Relaxed structures from a DFT study of interstitial H near the interface of Al2O3 on 4H-SiC(0001)

They can include metastable forms and reference structures, such as a clean host or a free molecule. Learned potentials proposed many of the starting structures, and made any amorphous part.

A periodic cell (Al50C75H5O81Si75, charge -1), relaxed in r2SCAN:
286
Lattice="11.0974 0 0 -0.4268 11.0892 0 0.2194 0.2714 24.2736" pbc="T T T"
C 8.191 0.777 0.122
C 2.243 2.304 0.224
C 10.327 3.063 0.201
C 7.306 3.721 0.22
C 4.293 4.451 0.21
C 6.499 6.646 0.215
C 0.466 8.202 0.223
C 5.583 9.604 0.232
C 0.111 0.019 0.252
C 5.177 1.477 0.291
C 3.447 7.516 0.261
C 8.684 8.882 0.273
C 1.297 5.219 0.388
C 9.469 5.958 0.434
C 2.582 10.31 0.425
Si 6.49 0.243 0.804
Si 0.493 1.807 0.778
Si 8.608 2.499 0.781
Si 5.596 3.234 0.834
Si 4.749 6.193 0.755
Si 6.895 8.383 0.809
Si 9.025 10.656 0.823
Si 3.464 0.958 0.853
Si 7.732 5.427 0.895
Si 1.729 6.993 0.874
Si 2.642 4.004 0.966
Si 9.931 7.678 0.992
Si 3.915 9.179 0.987
Si 0.91 9.867 1.005
Si 10.714 4.714 1.057
C 6.474 0.277 2.729
C 0.503 1.769 2.718
C 8.605 2.5 2.721
C 5.603 3.241 2.746
C 4.743 6.212 2.708
C 6.916 8.411 2.732
C 9.034 10.642 2.74
C 3.469 1.033 2.766
C 2.618 3.991 2.823
C 7.734 5.448 2.788
C 1.763 6.946 2.785
C 3.919 9.157 2.849
C 10.72 4.715 2.886
C 9.891 7.68 2.851
C 0.894 9.886 2.862
Si 1.768 0.537 3.404
Si 9.882 1.279 3.366
Si 6.895 2.006 3.359
Si 3.909 2.745 3.404
Si 0.915 3.474 3.434
Si 8.998 4.21 3.428
Si 6.017 4.97 3.378
Si 3.055 5.728 3.403
Si 8.168 7.177 3.41
Si 5.201 7.919 3.393
Si 2.201 8.664 3.445
Si 10.29 9.413 3.446
Si 7.322 10.143 3.371
Si 4.338 10.893 3.403
Si 0.07 6.453 3.463
C 1.764 0.54 5.305
C 9.878 1.28 5.282
C 6.888 2.011 5.274
C 3.904 2.753 5.303
C 0.915 3.483 5.321
C 9.009 4.225 5.318
C 6.023 4.974 5.286
C 3.05 5.717 5.306
C 0.064 6.45 5.342
C 8.164 7.187 5.308
C 5.19 7.921 5.3
C 2.194 8.662 5.333
C 10.291 9.415 5.329
C 7.314 10.143 5.281
C 4.327 10.893 5.302
Si 6.461 0.287 5.911
Si 3.472 1.031 5.923
Si 0.484 1.762 5.931
Si 8.586 2.501 5.921
Si 5.613 3.248 5.911
Si 2.625 3.986 5.926
Si 10.725 4.718 5.939
Si 7.73 5.464 5.925
Si 4.757 6.205 5.931
Si 9.869 7.687 5.939
Si 6.888 8.421 5.928
Si 3.908 9.161 5.929
Si 0.911 9.9 5.934
Si 9.013 10.647 5.923
Si 1.772 6.94 5.952
C 6.451 0.285 7.803
C 3.468 1.032 7.812
C 0.483 1.764 7.821
C 8.577 2.505 7.816
C 5.614 3.256 7.806
C 2.62 3.988 7.819
C 10.723 4.721 7.827
C 7.739 5.473 7.811
C 4.754 6.209 7.824
C 1.767 6.935 7.837
C 9.87 7.692 7.817
C 6.88 8.425 7.82
C 3.898 9.165 7.828
C 0.913 9.895 7.823
C 9.011 10.651 7.812
Si 8.144 0.778 8.444
Si 5.18 1.529 8.427
Si 2.195 2.264 8.446
Si 10.287 2.989 8.441
Si 4.331 4.482 8.443
Si 9.444 5.973 8.449
Si 8.585 8.923 8.449
Si 10.727 11.123 8.442
Si 7.315 3.764 8.457
Si 1.335 5.21 8.46
Si 6.465 6.697 8.463
Si 3.473 7.439 8.462
Si 0.48 8.166 8.457
Si 5.603 9.653 8.468
Si 2.615 10.402 8.457
C 8.12 0.775 10.341
C 5.176 1.544 10.3
C 10.271 2.98 10.326
C 4.327 4.48 10.341
C 9.459 5.993 10.322
C 8.578 8.933 10.329
C 10.728 11.111 10.329
C 2.198 2.273 10.358
C 7.32 3.788 10.378
C 1.329 5.198 10.366
C 6.47 6.695 10.354
C 3.46 7.436 10.364
C 0.486 8.156 10.354
C 5.588 9.65 10.378
C 2.61 10.415 10.364
Si 0.476 1.757 10.912
Si 8.552 2.495 10.906
Si 5.616 3.259 10.932
Si 2.622 3.996 10.95
Si 8.998 10.653 10.924
Si 6.405 0.293 10.987
Si 3.487 1.058 10.961
Si 10.692 4.721 10.95
Si 7.79 5.531 11.042
Si 4.765 6.21 10.956
Si 1.754 6.912 10.97
Si 9.86 7.716 10.971
Si 6.878 8.418 11.006
Si 3.879 9.16 10.971
Si 0.907 9.876 10.96
H 0.505 1.718 12.387
H 4.731 6.179 12.448
O 10.588 4.673 12.535
O 6.179 0.362 12.619
O 3.619 1.15 12.637
O 8.421 2.433 12.566
O 5.589 3.194 12.605
O 2.755 4.019 12.631
O 1.833 6.866 12.636
O 9.753 7.897 12.625
O 6.916 8.286 12.604
O 3.752 9.257 12.624
O 0.879 9.682 12.608
O 9.074 10.746 12.559
O 8.021 5.689 12.677
Al 4.253 10.836 13.494
Al 3.975 2.909 13.573
Al 8.123 7.449 13.574
Al 9.328 4.166 13.663
Al 2.006 8.501 13.691
Al 10.191 9.444 13.708
Al 9.553 1.072 13.764
Al 6.889 2.366 13.753
Al 2.535 5.459 13.92
O 10.3 2.661 14.147
O 10.503 11.154 14.409
O 7.944 1.047 14.623
O 5.091 1.946 14.64
O 7.71 3.792 14.581
O 8.72 8.922 14.624
O 2.707 10.176 14.598
O 3.901 4.427 14.725
O 2.86 7.117 14.732
O 0.474 8.728 14.79
O 2.036 1.763 14.857
Al 1.123 11.128 14.864
O 1.236 4.62 14.953
O 9.725 5.303 15.044
Al 0.687 2.871 15.054
O 5.17 10.429 15.111
O 7.576 6.862 15.228
Al 7.849 5.171 15.714
Al 6.647 11.214 15.803
Al 0.106 5.579 15.953
Al 3.843 9.653 16.074
Al 8.161 8.427 16.235
Al 4.664 1.469 16.275
Al 4.382 4.465 16.421
Al 2.87 7.217 16.491
O 10.964 2.45 16.634
Al 0.414 8.679 16.634
O 0.613 10.692 16.592
O 6.174 4.422 16.709
O 1.008 6.921 16.701
O 4.562 7.996 16.772
O 6.319 1.415 16.886
O 2.35 8.929 16.885
O 7.374 10.055 16.904
O 3.464 11.17 16.996
O 3.97 2.862 17.142
O 9.734 8.522 17.146
O 8.764 5.056 17.293
O 3.217 5.601 17.28
Al 0.208 0.953 17.487
Al 6.824 2.979 17.64
O 0.207 4.807 17.602
Al 9.937 3.612 17.689
O 7.332 7.457 17.701
O 8.489 2.563 17.899
Al 1.959 10.557 17.879
Al 5.648 7.707 18.154
O 1.783 1.194 18.29
Al 1.725 5.384 18.367
Al 8.629 6.448 18.368
O 10.098 0.239 18.542
Al 3.091 2.325 18.578
O 0.598 9.122 18.641
Al 7.101 10.33 18.702
O 5.596 9.388 18.825
Al 9.922 9.056 18.979
O 2.161 3.746 19.149
O 10.388 2.84 19.281
O 6.211 3.456 19.306
Al 9.087 1.517 19.361
O 9.812 7.236 19.402
O 2.658 10.18 19.417
O 7.343 0.843 19.515
O 5.417 6.405 19.486
O 8.239 9.371 19.62
O 1.633 6.578 19.722
O 4.139 1.608 19.801
O 8.161 5.474 19.771
Al 1.828 8.538 19.88
Al 4.261 9.784 19.87
Al 6.5 5.08 19.964
Al 0.787 3.071 20.079
O 3.6 8.155 20.121
Al 5.833 2.118 20.467
Al 9.406 6.293 20.93
O 1.325 1.635 20.956
Al 4.423 6.944 20.984
O 10.287 9.713 20.989
O 9.606 1.155 21.216
O 0.564 4.383 21.178
O 4.926 10.524 21.291
Al 8.549 9.211 21.419
Al 11.186 0.36 21.463
Al 3.112 1.82 21.53
Al 1.442 5.959 21.462
O 4.631 2.961 21.643
O 1.503 8.918 21.629
O 3.366 5.657 21.651
O 8.235 7.427 21.651
O 7.218 2.34 21.771
O 6.455 5.17 21.789
O 10.933 6.898 21.774
H 3.828 11.029 21.752
O 5.68 7.882 21.855
O 9.195 4.731 22.058
O 7.334 10.32 22.067
O 2.863 11.29 22.093
Al 8.237 0.936 22.372
Al 7.626 3.948 22.53
Al -0.046 8.576 22.512
Al 5.745 9.587 22.539
Al 6.873 6.803 22.55
Al 3.953 4.243 22.655
Al 10.802 4.292 22.753
Al 2.44 9.749 22.933
O 2.655 2.9 23.027
O 3.517 8.272 23.133
O 9.36 9.073 23.135
O 0.162 11.111 23.099
O 1.199 5.321 23.235
H 5.388 1.763 23.47
H 9.735 6.303 23.621

A periodic cell (Al50C75H5O81Si75, charge +1), relaxed in r2SCAN:
286
Lattice="11.0974 0 0 -0.4268 11.0892 0 0.2194 0.2714 24.2736" pbc="T T T"
C 8.169 0.782 0.118
C 10.322 3.065 0.215
C 7.306 3.731 0.211
C 4.277 4.422 0.173
C 6.483 6.637 0.217
C 8.712 8.891 0.22
C 5.583 9.612 0.165
C 0.055 0.086 0.307
C 5.167 1.498 0.308
C 3.415 7.494 0.273
C 0.459 8.157 0.307
C 2.575 10.454 0.267
C 2.208 2.318 0.384
C 1.294 5.21 0.387
C 9.456 5.96 0.434
Si 6.477 0.249 0.806
Si 8.6 2.507 0.793
Si 5.601 3.252 0.844
Si 4.735 6.172 0.759
Si 6.894 8.382 0.766
Si 8.998 10.669 0.842
Si 0.455 1.833 0.901
Si 7.721 5.429 0.909
Si 1.726 6.97 0.928
Si 3.919 9.188 0.887
Si 0.872 9.887 0.901
Si 3.485 1.052 0.976
Si 2.638 4.032 1.011
Si 9.902 7.671 1.031
Si 10.704 4.716 1.059
C 6.464 0.28 2.72
C 8.595 2.506 2.722
C 5.597 3.252 2.747
C 4.731 6.21 2.7
C 6.91 8.424 2.694
C 9.017 10.647 2.743
C 3.467 1.039 2.82
C 0.487 1.793 2.787
C 7.727 5.455 2.79
C 1.753 6.943 2.808
C 3.885 9.189 2.763
C 0.909 9.912 2.782
C 2.616 4.009 2.853
C 10.714 4.726 2.886
C 9.872 7.688 2.863
Si 1.752 0.546 3.426
Si 9.863 1.287 3.395
Si 6.888 2.013 3.366
Si 3.91 2.77 3.438
Si 8.991 4.218 3.438
Si 6.012 4.979 3.39
Si 3.051 5.738 3.434
Si 8.149 7.186 3.417
Si 5.183 7.933 3.35
Si 2.186 8.677 3.421
Si 10.293 9.428 3.427
Si 7.312 10.146 3.374
Si 4.339 10.894 3.411
Si 0.907 3.498 3.472
Si 0.056 6.458 3.479
C 1.757 0.544 5.309
C 9.866 1.287 5.293
C 6.88 2.017 5.274
C 3.9 2.763 5.317
C 0.909 3.499 5.342
C 9.003 4.232 5.321
C 6.017 4.983 5.287
C 3.046 5.728 5.319
C 0.054 6.459 5.347
C 8.152 7.198 5.304
C 5.176 7.937 5.263
C 2.187 8.676 5.309
C 10.296 9.427 5.309
C 7.308 10.148 5.275
C 4.324 10.893 5.297
Si 6.458 0.292 5.915
Si 3.469 1.035 5.931
Si 0.477 1.771 5.942
Si 8.577 2.509 5.931
Si 5.611 3.257 5.923
Si 2.62 3.998 5.946
Si 7.724 5.473 5.93
Si 4.752 6.219 5.93
Si 9.862 7.699 5.937
Si 6.874 8.43 5.923
Si 3.899 9.167 5.925
Si 0.908 9.907 5.939
Si 9.008 10.653 5.924
Si 10.716 4.729 5.955
Si 1.764 6.953 5.954
C 6.447 0.29 7.801
C 3.467 1.038 7.811
C 0.481 1.77 7.823
C 8.574 2.512 7.818
C 5.613 3.263 7.809
C 2.618 3.996 7.827
C 10.718 4.729 7.833
C 7.736 5.481 7.81
C 4.752 6.22 7.818
C 1.762 6.946 7.834
C 9.864 7.702 7.811
C 6.871 8.431 7.811
C 3.892 9.169 7.82
C 0.91 9.899 7.82
C 9.006 10.654 7.807
Si 8.14 0.784 8.444
Si 5.179 1.535 8.43
Si 10.284 2.996 8.445
Si 4.33 4.492 8.444
Si 8.577 8.928 8.446
Si 10.723 11.128 8.44
Si 2.193 2.269 8.451
Si 7.314 3.772 8.458
Si 1.332 5.219 8.463
Si 9.44 5.982 8.451
Si 6.461 6.704 8.463
Si 3.468 7.446 8.461
Si 0.475 8.173 8.458
Si 5.597 9.658 8.465
Si 2.613 10.408 8.456
C 8.117 0.779 10.341
C 5.177 1.549 10.302
C 10.271 2.984 10.328
C 4.329 4.486 10.338
C 9.457 5.999 10.322
C 8.571 8.936 10.324
C 10.726 11.115 10.322
C 2.198 2.277 10.361
C 7.323 3.795 10.373
C 1.33 5.203 10.365
C 6.467 6.699 10.351
C 3.457 7.44 10.36
C 0.483 8.162 10.353
C 5.583 9.651 10.374
C 2.61 10.422 10.362
Si 0.476 1.759 10.91
Si 8.553 2.501 10.902
Si 5.623 3.266 10.922
Si 2.625 4.001 10.947
Si 10.694 4.727 10.948
Si 8.995 10.655 10.912
Si 6.403 0.291 10.987
Si 3.488 1.065 10.963
Si 7.788 5.536 11.039
Si 4.764 6.215 10.955
Si 1.751 6.916 10.967
Si 9.857 7.721 10.966
Si 6.872 8.42 11.004
Si 3.874 9.162 10.966
Si 0.906 9.884 10.954
H 0.509 1.708 12.386
H 4.727 6.186 12.448
O 10.595 4.68 12.533
O 9.074 10.741 12.549
O 6.176 0.341 12.62
O 3.63 1.159 12.645
O 8.425 2.447 12.566
O 5.612 3.203 12.596
O 2.772 4.019 12.629
O 1.833 6.87 12.634
O 9.745 7.9 12.622
O 6.904 8.281 12.604
O 3.737 9.256 12.625
O 0.886 9.698 12.603
O 8.016 5.689 12.677
Al 4.239 10.838 13.476
Al 4.02 2.924 13.555
Al 9.342 4.139 13.646
Al 8.116 7.432 13.555
Al 9.561 1.068 13.747
Al 2.016 8.5 13.662
Al 10.158 9.454 13.683
Al 6.902 2.378 13.757
Al 2.55 5.447 13.909
O 10.317 2.647 14.125
O 10.475 11.14 14.418
O 7.961 1.042 14.612
O 5.143 1.981 14.642
O 7.733 3.783 14.6
O 8.687 8.926 14.611
O 2.71 10.161 14.618
O 3.933 4.421 14.716
O 2.878 7.112 14.723
O 0.469 8.765 14.765
O 2.03 1.703 14.889
Al 1.091 11.08 14.863
Al 0.701 2.832 15.033
O 1.264 4.579 14.95
O 9.75 5.262 15.042
O 7.601 6.839 15.24
O 5.13 10.51 15.161
Al 7.932 5.156 15.723
Al 6.687 11.2 15.785
Al 0.13 5.517 15.955
Al 3.809 9.638 16.078
Al 4.739 1.373 16.234
Al 8.119 8.395 16.198
Al 4.441 4.41 16.396
Al 2.848 7.179 16.473
O 10.945 2.42 16.614
O 0.977 6.903 16.633
Al 0.379 8.629 16.57
O 0.583 10.686 16.617
O 6.225 4.414 16.757
O 4.531 8.029 16.819
O 6.392 1.391 16.905
O 2.306 8.893 16.881
O 7.344 10.018 16.907
O 4.056 2.786 17.118
O 9.693 8.473 17.115
O 3.459 11.135 17.065
O 8.882 5.098 17.314
O 3.26 5.556 17.25
Al 0.213 0.969 17.528
O 0.33 4.723 17.619
Al 6.823 2.971 17.678
Al 10.02 3.594 17.723
O 7.291 7.477 17.728
Al 1.898 10.459 17.877
O 8.505 2.662 18.074
Al 5.621 7.793 18.198
O 1.816 1.121 18.385
Al 1.871 5.185 18.361
Al 8.645 6.506 18.357
Al 3.269 2.127 18.547
O 9.596 11.247 18.464
O 0.551 9.08 18.622
Al 7.096 10.332 18.689
Al 9.849 9.144 18.846
O 5.525 9.488 18.909
O 10.62 2.62 19.207
O 2.381 3.587 19.163
Al 9.111 1.495 19.361
O 6.141 3.476 19.352
O 9.796 7.308 19.442
O 2.648 9.999 19.402
O 4.57 1.197 19.482
O 5.343 6.482 19.515
O 7.344 0.829 19.555
O 8.206 9.355 19.63
O 1.672 6.429 19.658
Al 4.278 10.484 19.673
O 8.124 5.531 19.757
Al 1.768 8.347 19.767
Al 6.461 5.131 19.931
Al 1.012 2.878 20.052
Al 5.889 2.068 20.448
O 3.313 8.109 20.634
O 10.262 9.994 20.798
Al 9.399 6.284 20.914
O 1.503 1.443 21.038
H 0.078 9.569 21.008
Al 4.409 6.893 21.062
O 9.54 1.279 21.198
O 0.672 4.176 21.178
Al 1.533 5.768 21.41
Al 8.56 9.195 21.408
O 4.493 10.31 21.437
Al 11.098 0.536 21.541
O 1.227 8.986 21.521
O 4.404 2.565 21.599
O 3.419 5.455 21.582
O 11.004 6.765 21.748
O 8.268 7.419 21.71
O 7.146 2.35 21.805
O 6.436 5.16 21.771
O 5.691 7.879 21.874
O 9.229 4.693 22.011
Al 2.968 9.325 22.024
O 7.306 10.349 21.983
Al 2.976 1.463 22.121
Al 8.206 0.97 22.39
Al 7.636 3.963 22.521
Al 5.756 9.605 22.475
Al 3.936 4.063 22.624
Al 6.869 6.79 22.567
Al 10.835 4.219 22.731
Al 0.078 8.252 22.755
O 2.69 10.946 22.997
O 3.417 8.017 23.12
O 9.502 9.106 23.051
O 0.368 0.425 23.159
O 2.596 2.823 23.184
O 1.24 5.267 23.222
H 5.363 1.763 23.488
H 9.692 6.266 23.618

A periodic cell (Al50C75H5O81Si75, net moment 1 μB), relaxed in r2SCAN:
286
Lattice="11.0974 0 0 -0.4268 11.0892 0 0.2194 0.2714 24.2736" pbc="T T T"
C 8.173 0.753 0.118
C 2.258 2.252 0.198
C 10.296 3.024 0.209
C 7.295 3.714 0.237
C 4.299 4.439 0.207
C 6.509 6.655 0.204
C 0.457 8.19 0.205
C 2.611 10.316 0.223
C 5.186 1.469 0.29
C 1.276 5.144 0.269
C 3.452 7.457 0.28
C 8.7 8.879 0.26
C 5.583 9.588 0.257
C -0.346 11.062 0.264
C 9.46 5.953 0.415
Si 6.48 0.232 0.826
Si 3.48 0.941 0.842
Si 0.469 1.807 0.776
Si 8.595 2.494 0.795
Si 5.6 3.227 0.843
Si 4.764 6.168 0.78
Si 1.704 6.944 0.807
Si 6.872 8.381 0.845
Si 2.634 3.981 0.928
Si 7.736 5.424 0.894
Si 0.94 9.833 0.927
Si 8.982 10.69 0.894
Si 10.692 4.683 0.988
Si 9.951 7.655 0.981
Si 3.908 9.151 0.967
C 6.468 0.263 2.737
C 3.469 1 2.744
C 0.503 1.744 2.706
C 8.594 2.482 2.727
C 5.597 3.226 2.748
C 4.748 6.191 2.713
C 1.752 6.908 2.738
C 6.914 8.402 2.744
C 2.61 3.966 2.788
C 10.721 4.697 2.839
C 7.732 5.439 2.785
C 9.888 7.668 2.838
C 3.901 9.145 2.821
C 0.917 9.874 2.801
C 9.02 10.628 2.762
Si 1.77 0.515 3.392
Si 9.877 1.277 3.378
Si 6.888 1.994 3.372
Si 3.903 2.727 3.39
Si 0.909 3.464 3.415
Si 9.001 4.2 3.417
Si 6.02 4.954 3.387
Si 3.048 5.704 3.385
Si 0.065 6.427 3.441
Si 8.17 7.163 3.416
Si 5.19 7.902 3.391
Si 2.189 8.633 3.418
Si 10.306 9.397 3.424
Si 7.308 10.131 3.398
Si 4.332 10.874 3.405
C 1.762 0.524 5.291
C 9.876 1.27 5.283
C 6.882 1.999 5.28
C 3.897 2.738 5.289
C 0.91 3.471 5.304
C 9.009 4.215 5.309
C 6.022 4.962 5.288
C 3.045 5.701 5.289
C 0.06 6.435 5.324
C 8.162 7.177 5.307
C 5.182 7.912 5.292
C 2.187 8.643 5.309
C 10.296 9.405 5.309
C 7.309 10.132 5.292
C 4.322 10.877 5.297
Si 6.455 0.277 5.921
Si 3.467 1.018 5.922
Si 0.484 1.752 5.929
Si 8.582 2.494 5.924
Si 5.606 3.237 5.914
Si 2.619 3.973 5.92
Si 10.722 4.707 5.935
Si 7.73 5.453 5.928
Si 4.75 6.192 5.928
Si 1.766 6.924 5.942
Si 9.87 7.676 5.933
Si 6.882 8.409 5.934
Si 3.898 9.147 5.926
Si 0.91 9.886 5.929
Si 9.014 10.636 5.923
C 6.445 0.276 7.807
C 3.464 1.025 7.809
C 0.481 1.757 7.817
C 8.573 2.499 7.818
C 5.608 3.248 7.806
C 2.616 3.98 7.813
C 10.72 4.714 7.823
C 7.736 5.465 7.812
C 4.749 6.201 7.821
C 1.763 6.927 7.829
C 9.868 7.686 7.811
C 6.875 8.416 7.822
C 3.89 9.155 7.823
C 0.91 9.886 7.817
C 9.009 10.642 7.809
Si 8.14 0.771 8.447
Si 5.175 1.522 8.432
Si 2.192 2.258 8.448
Si 10.283 2.984 8.444
Si 4.325 4.475 8.445
Si 10.724 11.116 8.441
Si 7.309 3.757 8.463
Si 1.332 5.204 8.46
Si 9.441 5.967 8.451
Si 6.461 6.688 8.467
Si 3.467 7.431 8.462
Si 0.478 8.158 8.457
Si 8.582 8.916 8.451
Si 5.596 9.644 8.471
Si 2.611 10.395 8.457
C 8.114 0.772 10.344
C 5.171 1.541 10.306
C 10.266 2.979 10.331
C 4.321 4.476 10.344
C 9.455 5.993 10.325
C 8.573 8.932 10.332
C 10.724 11.108 10.328
C 2.194 2.271 10.36
C 7.313 3.786 10.385
C 1.327 5.197 10.367
C 6.466 6.691 10.36
C 3.455 7.432 10.364
C 0.483 8.152 10.357
C 5.58 9.643 10.38
C 2.605 10.412 10.365
Si 0.472 1.755 10.912
Si 8.544 2.494 10.914
Si 5.609 3.256 10.945
Si 8.993 10.654 10.93
Si 6.398 0.287 10.993
Si 3.482 1.056 10.966
Si 2.617 3.995 10.958
Si 10.691 4.723 10.954
Si 4.76 6.206 10.959
Si 1.753 6.91 10.98
Si 9.856 7.717 10.979
Si 6.872 8.415 11.009
Si 3.87 9.156 10.977
Si 0.902 9.874 10.961
Si 7.789 5.53 11.052
H 0.5 1.716 12.388
O 10.594 4.693 12.54
H 4.724 6.177 12.452
O 6.166 0.344 12.621
O 3.612 1.146 12.642
O 8.408 2.439 12.574
O 5.574 3.195 12.62
O 2.746 4.028 12.64
O 9.748 7.912 12.634
O 6.912 8.29 12.609
O 3.73 9.255 12.633
O 0.873 9.683 12.611
O 9.073 10.761 12.565
O 8.032 5.691 12.69
O 1.845 6.873 12.65
Al 4.244 10.838 13.494
Al 3.935 2.905 13.6
Al 8.127 7.484 13.588
Al 9.326 4.21 13.669
Al 2.009 8.525 13.698
Al 10.197 9.474 13.713
Al 9.546 1.101 13.764
Al 6.885 2.41 13.772
Al 2.541 5.49 13.928
O 10.293 2.694 14.145
O 10.521 11.192 14.397
O 7.935 1.077 14.636
O 7.716 3.826 14.604
O 8.722 8.962 14.639
O 2.698 10.212 14.61
O 5.076 1.98 14.672
O 3.882 4.447 14.748
O 2.068 1.832 14.826
O 2.868 7.153 14.762
O 0.47 8.742 14.804
Al 1.135 11.196 14.864
Al 0.691 2.916 15.03
O 1.234 4.664 14.96
O 9.731 5.33 15.073
O 5.159 10.45 15.118
O 7.583 6.904 15.25
Al 7.855 5.215 15.731
Al 6.624 11.248 15.806
Al 0.118 5.612 15.974
Al 3.836 9.697 16.088
Al 4.645 1.521 16.309
Al 8.163 8.464 16.255
Al 4.366 4.496 16.441
Al 2.88 7.255 16.523
O 10.998 2.486 16.617
Al 0.407 8.711 16.632
O 0.633 10.781 16.596
O 6.159 4.461 16.694
O 1.012 6.951 16.745
O 6.307 1.459 16.899
O 4.564 8.068 16.853
O 2.343 8.97 16.9
O 7.316 10.08 16.93
O 3.453 11.212 17.02
O 3.942 2.901 17.212
O 9.741 8.575 17.162
O 8.757 5.09 17.323
O 3.214 5.633 17.319
Al 0.214 1.018 17.532
Al 6.846 3.039 17.599
O 0.221 4.824 17.635
Al 9.937 3.628 17.659
O 7.349 7.505 17.751
O 8.493 2.567 17.884
Al 1.946 10.58 17.876
Al 5.668 7.773 18.222
O 1.776 1.206 18.412
Al 1.716 5.455 18.4
Al 8.684 6.511 18.412
O 10.07 0.222 18.496
O 0.622 9.217 18.65
Al 3.074 2.364 18.657
Al 7.081 10.376 18.714
Al 9.938 9.155 19.001
O 5.59 9.456 18.998
O 10.434 2.763 19.193
Al 9.089 1.506 19.344
O 6.278 3.544 19.275
O 2.146 3.771 19.303
O 9.877 7.317 19.425
O 2.668 10.243 19.443
O 7.265 0.905 19.526
O 5.459 6.443 19.511
O 8.237 9.434 19.62
O 1.672 6.691 19.71
O 4.238 1.599 19.843
O 8.263 5.515 19.816
Al 1.824 8.547 19.871
Al 6.592 5.151 19.971
Al 4.225 9.815 20.013
Al 0.613 3.369 20.145
O 3.608 8.177 20.148
Al 5.996 2.191 20.392
H 1.949 11.173 20.455
O 0.19 4.896 20.846
Al 9.622 6.276 20.964
Al 4.449 6.952 20.995
O 10.299 9.793 21.032
O 9.5 1.048 21.131
O 2.049 0.715 21.171
Al 8.546 9.266 21.391
Al 3.418 1.834 21.533
Al 1.387 6.087 21.476
Al 11.229 0.667 21.557
O 4.771 3.037 21.614
O 3.373 5.664 21.632
O 1.613 9.085 21.617
O 0.426 2.517 21.677
O 8.355 7.453 21.676
O 4.297 10.376 21.723
O 7.249 2.365 21.78
O 6.496 5.214 21.796
O 5.745 7.922 21.814
O -0.064 7.132 21.856
O 7.168 10.344 21.969
O 9.22 4.681 22.133
Al 8.206 0.923 22.352
Al 6.955 6.845 22.523
Al 0.014 8.82 22.497
Al 7.647 3.974 22.555
Al 10.841 3.959 22.595
Al 4.017 4.288 22.633
Al 5.689 9.565 22.594
Al 2.85 9.661 22.728
O 2.851 2.752 23.018
O 1.201 5.122 23.094
O 3.605 8.093 23.126
O 9.282 9.181 23.176
O -0.082 11.058 23.154
H 5.433 1.757 23.469
H 9.748 6.277 23.604
